Computed values

* Rb3ICl2F6 (C2/m): r²SCAN theoretical band gap 3.25 eV
* CdLaMg2P3 (P63/mmc): r²SCAN+SOC theoretical band gap 0.56 eV
* Rh2SiTi (Fmmm): WC theoretical band gap 0.00 eV
* ordered Sr0.5Ca0.5O (P4/mmm): GW (G0W0@r²SCAN) theoretical band gap 5.52 eV
* BaSb2SnZn (Cmc21): vdW-DF3-opt2 theoretical band gap 0.00 eV
* Cd7S3Te4 (Imm2): r²SCAN+rVV10 theoretical band gap 0.60 eV
* CuAu-ordered GaAlAs2 (P-4m2), -2.25% biaxial strain in the (100) plane, other dimensions held: DD-r²SCANH theoretical band gap 1.86 eV
* I4MgNa2 (I4/mmm): r²SCAN theoretical band gap 2.43 eV